Compound, Symmetry, System, Theory, Lattice constant a [Å], Lattice constant b [Å], Lattice constant c [Å], Density [g/cm³], Mean distance to the nearest neighbour [Å], Shortest distance from Mo to its first shell of neighbours [Å]
ordered TaW0.5Mo0.5P2, No. 25, uniaxial strain ∥ [100]: -1%, r2SCAN meta-GGA, 3.241, 6.520, 5.689, 10.58, 2.475, 2.462